Calculated properties

Calculations on W2CoPt intermetallic [No. 25] (under 8 GPa) with EAM (force field) yield an average volume per atom of 15 A^3/atom.

Calculations on cubic perovskite PbSnO3 with DFT-PBE yield a ΔE_f of -1.4 eV atom⁻¹.

With PET-OMat-S (machine-learned potential), we obtain for the indium gallium zinc oxide InGaZnO4 [No. 160] (-1.5% strain along [11-20], no Poisson relaxation) an elastic strain energy of 2.022 meV per atom and a σ_uniaxial (tensile > 0) of -3.579 GPa.

Calculations on Mg2BeZn3Te6 [P3m1] with DFT-PBEsol yield a theoretical energy gap of 1.5 eV.